| Crystal | Space group | Case | Method | Result | expt. |
|---|---|---|---|---|---|
| LiZnN (lithium zinc nitride) | No. 216 | - | r²SCAN | net magnetic moment μ 0.00 Bohr magnetons per atom | - |
| LiMg2Ni2Sb2 | R3m | - | r²SCAN | D<sub>calc</sub> 5.40 g cm⁻³; formation energy with respect to competing phases 185 meV/atom; crystal binding energy relative to isolated atoms 3.08 eV per atom; DOS at the Fermi level 0.30 per eV per atom | - |
| PdCuH | No. 123 | - | linear response in r2SCAN | electron-phonon mass enhancement parameter λ 0.41 | - |
| AlSeBr | P21/c | - | HSE | computed direct gap E<sub>g</sub>^dir 4.58 eV | - |
| α-BIBO | No. 5 | - | HSE06, of the electrons alone, at long wavelengths | birefringence 0.156; refractive index (RI) 1.756 | refractive index = 1.7854 (single crystal, middle principal value) |
| LaAcI2 | P-3m1 | - | r2SCAN+rVV10 | E<sub>f</sub> -1.26 eV per atom | - |
| Sc2Ta4O2Se11 | C2/m | - | r2SCAN+rVV10 | E<sub>f</sub> -1.42 eV per atom | - |
| CsHfOF3 | Pmmm | - | r²SCAN | electronic part of the relative permittivity (ε<sub>el</sub>) 2.61 | - |
| ScTiN2 | R-3m | - | r²SCAN | D<sub>calc</sub> 4.85 g cm⁻³; formation energy with respect to competing phases -2 meV/atom; DOS at the Fermi level 0.33 per eV per atom | - |
| HgAsS3 | P-1 | - | r²SCAN | electronic part of the relative permittivity (ε<sub>el</sub>) 8.02 | - |
| BiSn2Te2 | R3m | - | r²SCAN | atomic volume 31.8 Å3/atom | - |
| CuAlSi<sub>2</sub>As<sub>4</sub> | No. 82 | temperature: 300 | Boltzmann equation in PET-MAD (on a structure that the potential relaxed and DFT didn't) | Λ<sub>50</sub> at room temperature (phonon BTE, MLIP) 289.3 nm | - |